Compound  Case  Functional  Remark  Result
Si substituting for Sc at the Σ5 (310)[001] symmetric tilt grain boundary in L12 Al3Sc  substituting for Sc 2.4 Å from the boundary plane, one solute atom per 1.06 nm²  DFT-r2SCAN  not checked against measurements; the solute relaxes over 1 Å off that site  solute binding energy relative to a substitutional site in bulk Al3Sc, negative if bound -1.15 eV
glassy InGaZnO4  O atom (bonded to 1 Ga and 3 Zn; 3.41 Å from the defect) at interstitial H (charge +1; as a hydroxyl; nearest metals Zn at 2.3 Å, Ga at 2.4 Å, Zn at 2.8 Å, In at 3.0 Å and Ga at 3.1 Å)  HSE06 on r2SCAN geometries  such values missed their lab check; a learned potential made the glass; the structure isn't a minimum in HSE06; includes a lasting rearrangement of the glass  C_Q(¹⁷O) 2.89 MHz
MoF6 adsorbed on bare NiSi(010), in the setting Pnma, whose b is the shortest axis  coverage 0.89 per nm², intact  rev-vdW-DF2  not checked against measurements; may include a relaxation of the slab itself; partly dissociated, with a bond stretched by over 18%; the thin slab distorts; the surface is metastable, as it has a lower form; at best metastable, as a reacted form is lower in r2SCAN+rVV10  adsorbate binding energy E_b (more negative = stronger binding) -2.61 eV
substrate-free HfO2 film 7 cation layers thick, cut parallel to the (-101) plane of the monoclinic P21/c crystal  without adsorbed species  HSE06 on r2SCAN+rVV10 geometries  this method missed its lab check; the k-mesh can miss a band edge  depth of the bulk valence band maximum below the average of the two surface vacuum levels 7.76 eV
gaseous NbI2  name: niobium diiodide  ωB97M-V//ωB97X-D3(BJ)  -  cation relaxation energy (E_relaxed − E_neutral geometry) -0.28 eV; negative-ion energy change on relaxing from the neutral's geometry -0.25 eV
RuAl (CsCl type) (1 0 0) APB, Ru-rich, displacement vector 1/2[1 -1 1]  -  DFT-PBEsol  not checked against measurements  E_APB with the Al chemical potential fixed at its elemental value 2.674 J/m2
bond breaking in a free GaH molecule to give neutral Ga and H atoms  -  ωB97M-V//ωB97X-D3(BJ)  not checked against measurements  BDE at 0 K 2.79 eV
conversion of surface-bound RuCl2(CO)3 and Si(CH3)3 into surface-bound RuCl(CO)3 and SiCl(CH3)3 on Ru(0001)  -  rev-vdW-DF2  an earlier saddle may be higher  Ru–Cl distance in the transition state, breaking bond 3.51 angstrom; Cl···Si distance in the TS geometry (bond making) 2.52 angstrom; abs(ν_imag) at the TS, rigid slab 148 cm-1; net Bader charge of the adsorbate at the transition state -1.26 e; ΔZPE‡ (forward) 0.02 eV
reaction Mo(NH3)(Cp)* → Mo(NH3)* + (Cp)* on Mo/N-terminated β-Mo2N(001)  -  harmonic transition-state theory on rev-vdW-DF2  this method missed its lab check on barriers; DFT didn't follow the whole path  lg(k_fwd/s⁻¹) at 200 °C 4.2; lg(k_fwd/s⁻¹) at 300 °C 5.7; lg(k_fwd/s⁻¹) at 400 °C 6.7; lg(k_rev/s⁻¹) at 300 °C, site-normalised, unit coverages 4.3
beta-silicon nitride  As dopant on a Si site, spin state with total moment 0 μB for defect charge +1 and 1 μB for defect charge 0  DD-r2SCAN + one-dimensional multiphonon theory with HSE06 coupling  one charge is never the lowest (negative U); such values missed their lab check badly, and real capture can be far faster  hole capture cross-section σ_p at 300 K via direct multiphonon emission, defect charge q = 0 before capture 4.7e-24 cm²
layered hexagonal (held flat) AlN with Yb on 16.7% of the cation sites  stress-free, one quasi-random Al40Yb8N48 cell  DFT-PBEsol  not checked against measurements  relative energy (wurtzite phase = 0) 172.7 meV per formula unit
SiN(CH3)2/Ti5Si3(0001) with mixed Si/Ti termination  -  rev-vdW-DF2  this method missed its lab check; the program warned about an electronic state  formation energy relative to CH4(g), NH3(g), SiH4(g) and H2(g) 0.02 eV
clean Si(001)-2×1 terminated by a monolayer of Ge  reaction Ga (adatom) + Ge (top layer) → Ga (top layer) + Ge (adatom) (an adatom's exchange into the top layer), A = 2.36 nm² per surface cell  HSE06-D3(BJ)//r2SCAN+rVV10  not checked against measurements  net energy change on reaction, ΔE 0.39 eV
the gas-phase protolysis HfF4 + HI → HfF3I + HF  -  ωB97X-D3(BJ)  -  Hf–F bond distance (reacting bond, first reactant) 1.90 angstrom; Mayer bond order in reactant 1 of the Hf–F bond involved in the reaction 0.98; Hirshfeld partial charge on the Hf atom of the first reactant 1.07 e; R_H–I (reacting bond in reactant 2) 1.61 angstrom; H–I Mayer bond order in the second reactant (reacting bond) 0.99
H at the asymmetric 82° grain boundary (-1 3 -2)/(-1 0 1) in C54 TiSi2  lowest arrangement found, 4.97 solute atoms per nm², with a the shortest axis and c the longest  DFT-r2SCAN  not checked against measurements  mean E_seg per solute atom (vs. most stable site in bulk TiSi2, negative = bound) -0.39 eV
Pca2_1 ZrO2:(La,Ga) with 3.12% La and 3.12% Ga on the cation sublattice and 1.56% charge-compensating V_O on the O sublattice  σ = 0, Zr30LaGaO63 SQS (one configuration), monodomain, direction 1 = longest axis, direction 3 = +P defined from the fluorite structure  r2SCAN+rVV10  -  clamped-ion e33 0.57 C m⁻²; internal-strain term of e33 -2.39 C m⁻²; clamped-ion component C33 of the elastic tensor 404 GPa